Calculated properties

Al₃Cu₂Ca (#191), H interstitial by r2SCAN meta-GGA → H–host binding energy for a single guest atom -0.18 eV, relaxation volume Ω_rel of an interstitial hydrogen atom 0.5 Å³, net cell magnetic moment change ΔM for one added H atom 0.00 μB
Al₂NiTi₃C (#227), H interstitial by r2SCAN meta-GGA → H–host binding energy for a single guest atom 0.68 eV, relaxation volume Ω_rel of an interstitial hydrogen atom -0.4 Å³, net cell magnetic moment change ΔM for one added H atom 0.00 μB
zinc-blende BiGa, H interstitial by r²SCAN+rVV10 → H–host binding energy for a single guest atom -1.00 eV, relaxation volume Ω_rel of an interstitial hydrogen atom -4.3 Å³
sapphire (Al₂O₃), H interstitial by r2SCAN meta-GGA → H–host binding energy for a single guest atom -3.68 eV, relaxation volume Ω_rel of an interstitial hydrogen atom 2.6 Å³, net cell magnetic moment change ΔM for one added H atom 1 μB
Ba7Pt5 (C2/m), interstitial H by r²SCAN+rVV10 → H–host binding energy for a single guest atom 0.48 eV, relaxation volume Ω_rel of an interstitial hydrogen atom 4.1 Å³, net cell magnetic moment change ΔM for one added H atom 0.00 μB
Cu₁₅Ni₂Y₂ (#12), H interstitial by r2SCAN meta-GGA → H–host binding energy for a single guest atom 0.11 eV, relaxation volume Ω_rel of an interstitial hydrogen atom 2.0 Å³, net cell magnetic moment change ΔM for one added H atom 0.00 μB
SnPd₄As (#62), H interstitial by r2SCAN meta-GGA → H–host binding energy for a single guest atom -0.66 eV, relaxation volume Ω_rel of an interstitial hydrogen atom 4.2 Å³, net cell magnetic moment change ΔM for one added H atom 0.00 μB
ZrPdIn2 (Cmcm), interstitial H by r2SCAN meta-GGA (remark: in a cell of 16 atoms) → H–host binding energy for a single guest atom 0.06 eV, relaxation volume Ω_rel of an interstitial hydrogen atom 1.7 Å³
Zn₂Mg₅ (#72), H interstitial by r2SCAN meta-GGA (remark: in a cell of 14 atoms) → H–host binding energy for a single guest atom -0.22 eV, relaxation volume Ω_rel of an interstitial hydrogen atom 3.4 Å³
c-In₂O₃, H interstitial by r2SCAN meta-GGA (remark: may include the filling of a band) → H–host binding energy for a single guest atom -0.40 eV
Zr3SiO8 (I-42m), interstitial H by r2SCAN meta-GGA (remark: may include the filling of a band) → H–host binding energy for a single guest atom -2.62 eV
ZrCuSiAs (P4/nmm), interstitial H by r2SCAN meta-GGA → H–host binding energy for a single guest atom -0.82 eV, relaxation volume Ω_rel of an interstitial hydrogen atom 4.0 Å³, net cell magnetic moment change ΔM for one added H atom 0.00 μB
BaMg6Ge2 (P4/mmm), interstitial H by r2SCAN meta-GGA → H–host binding energy for a single guest atom -0.03 eV, relaxation volume Ω_rel of an interstitial hydrogen atom -0.2 Å³, net cell magnetic moment change ΔM for one added H atom 0.00 μB
Fe₅CaAs₃ (#11), H interstitial by r2SCAN meta-GGA → H–host binding energy for a single guest atom -0.53 eV, relaxation volume Ω_rel of an interstitial hydrogen atom 2.9 Å³, net cell magnetic moment change ΔM for one added H atom 0.24 μB, drop in the cell's total magnetization with one H atom added -0.24 μB
NbPd4Pt4 (I4/mmm), interstitial H by r2SCAN meta-GGA → H–host binding energy for a single guest atom -0.13 eV, relaxation volume Ω_rel of an interstitial hydrogen atom 3.6 Å³, net cell magnetic moment change ΔM for one added H atom 0.00 μB
In₃Rh₄Ti (#139), H interstitial by r2SCAN meta-GGA → H–host binding energy for a single guest atom -0.35 eV, relaxation volume Ω_rel of an interstitial hydrogen atom 4.1 Å³, net cell magnetic moment change ΔM for one added H atom 0.00 μB